Formula; Symmetry; Case; Functional; Theoretical band gap [eV]; measured
Hf3PTe3(010) surface; P21/m; thickness t = 7.6 Å; MVS; 0.00; -
ZrTaNi2Ge4; P4mm; -; HISS; 0.00; -
Hf3ZrCl8; Cm; -; r2SCAN+D3(BJ); 1.00; -
CsRbBr2F2(100) surface; I4mm; thickness t = 10.4 Å; optB88-vdW; 2.00; -
Fe4Pt2Pd3; C2/m; (100) surface, 8.0 Å film; PBEsol+SOC; 0.00; -
Rh8Cu(100) surface; I4/mmm; thickness t = 8.0 Å; HSEsol; 0.00; -
PdPb2(100) surface; I4/mcm; thickness t = 13.8 Å; DFT-PBEsol; 0.00; bulk PdPb2 (C16, I4/mcm): band gap = 0 eV (a metal, no gap)
TaNi4Ga(010) surface; C2/m; thickness t = 15.5 Å; DFT-PBEsol; 0.00; -
cobalt diselenide; -; (001) surface slab, roughly 10 angstroms thick; DFT-HSE06; 0.00; -
MoRu2; -; (0001) surface slab, approx. thickness 13 Å, Ni instead of the outermost Ru; HSE12s; 0.00; -
Pt3PdNi4; P4mm; -; DFT-HSE06; 0.00; -
LaPtGa2; -; (001) film, about 9 Å thick (on the ordered crystal's own axes), with Sn for the outermost Ga; DFT-HSE06; 0.00; -